Calculated properties

amorphous InGaZnO4, O atom (bonded to 1 In, 1 Ga and 1 Zn; 3.09 Å from the defect) at an O vacancy holding two H (charge +2; as one H on metal and a hydroxyl; the missing O was bonded to 2 In and 1 Zn; nearest metals In at 2.0 Å, In at 2.3 Å, Zn at 2.7 Å, Ga at 3.4 Å and Ga at 3.6 Å) | HSE06 on r²SCAN geometries (remark: such values missed their lab check; a learned potential made the glass; the structure isn't a minimum in HSE06) | NQCC C_Q for ¹⁷O: 5.30 MHz